With r2SCAN, we obtain for orthorhombic Cu11ZnGa4 (Cmm2) a bulk modulus B_0 of 144 GPa.
Calculations on PtSnTe (P213) with r2SCAN yield a bulk modulus B_0 of 107 GPa.
With r2SCAN, we obtain for cubic ScRu2Al(100) surface (Fm-3m) an E_surf of 2.16 J m⁻².
Calculations on tetragonal Mg30CdFeO32 (P4/mmm) with r²SCAN+U yield a largest site-resolved magnetic moment of 3.36 Bohr magnetons, a magnetization of 0.08 T and an energy of the lowest non-ferromagnetic order relative to the ferromagnetic state of 1 meV per magnetic atom.
Calculations on tetragonal CaSiN2 (I-42d) with DD-r²SCANH yield a smallest vertical gap relative to the band gap E_g, both from DD-r2SCANH of 0.17 eV.
With PBE0, we obtain for monoclinic RbNaGe2O5 (P21/c) a PBE0 band gap of 5.65 eV.
Calculations on VO(NO3)3 (P21/c) with G0W0 from r²SCAN, before the exciton yield a calculated fundamental gap from G0W0 without electron–hole interaction of 6.28 eV.
With r²SCAN+rVV10, we obtain for orthorhombic BaSiO3 a mean atomic volume of 15.8 Å³ per atom.
Calculations on GdLu7Mo12O48 (P1) with HSE06 yield a calculated band gap E_g of 5.47 eV.
Calculations on KNaZnSiSe4 (P4/nbm) with HSE06 yield a calculated direct gap E_g^dir of 3.20 eV.
Calculations on Ac2O3 (I-42d) with r2SCAN yield a modulus of elasticity in shear of 36 GPa and a Young's modulus of 96 GPa.
Calculations on monoclinic La3ThO6I (C2/m) with r2SCAN yield a calculated density of 6.36 g cm⁻³, an E_compound − E_competing phases of 25 meV atom⁻¹ and a cohesion energy of 6.91 eV atom⁻¹.
With r2SCAN, we obtain for MgCr3N4 (Pm-3m) a mean atomic volume of 8.9 Å³ per atom.
Calculations on cubic Zr3Ni3Sb4 (I-43d) with r2SCAN yield a calculated density of 8.28 g cm⁻³, an E_compound − E_competing phases of 16 meV atom⁻¹ and a cohesion energy of 4.84 eV atom⁻¹.
With r2SCAN, we obtain for the (310) surface of Y4GaZrS4 (I4/m) (remark: on (310), N next to Y, H to Ga, Y and Zr) a DFT-r2SCAN energy of side-by-side NH3 dissociation products of -0.67 eV.
With r²SCAN+rVV10, we obtain for orthorhombic NiCr2O7(010) surface (Cmcm) an E_vac − E_VBM (semilocal DFT) of 8.24 eV and a χ (semilocal DFT) of 6.38 eV.